Compound, Space group, Functional, Surface energy σ [J m-2]
Mg₂Cu₃SbO₆ (10-10) surface, R-3c, r2SCAN meta-GGA, 1.2